Calculated properties

According to LDA, Nb4CN3 (space group No. 10) has a density of states within about 0.2 eV of the Fermi level of 0.342 states/eV per atom.
According to LDA, Ta2Mn (space group P21/m) has a theoretical band gap of 0.0 eV.